Computed values

According to HSE06 on r²SCAN geometries, an O atom (bonded to 3 In and 1 Ga; 3.50 Å from the defect) at interstitial H (charge -1; as a hydroxyl; nearest metals Ga at 2.5 Å, Zn at 2.5 Å, In at 2.6 Å, In at 2.6 Å and Zn at 3.3 Å) in amorphous InGaZnO4 (cooled at 3 K/ps) (remark: such values missed their lab check; a learned potential made the glass; it may ionize in a larger cell; metals trap two of the electrons, and in HSE06 such forms are almost never as stable as charge +1) has a ¹⁷O NMR quadrupolar coupling parameter C_Q of -2.95 MHz.